DFT results

* AgCdCuSe4Sn (I-4, #82), Cd-on-Ag antisite defect: r2SCAN+rVV10 with HSE06 band edges (+/0) level relative to the valence band maximum 0.61 eV, (+/0) level's depth below the conduction band minimum 0.01 eV
* c-diindium trioxide, Zn dopant on an In site paired with an Al dopant on an In site: HSE06 (remark: the host may rearrange around Al_In–Zn_In(+1); shallow levels aren't counted) upper limit of the stable charge-state range 1 e